First-principles data

- hydroxylated monoclinic HfO2(-111), with 2.3 terminal OH and 2.3 bridging OH per nm², Mo(CO)6 adsorbed, 1.31 nm² cell: r2SCAN+rVV10 closest approach of the molecule's O to any surface Hf atom 2.56 Å, net Bader charge on the adsorbed molecule -0.02 e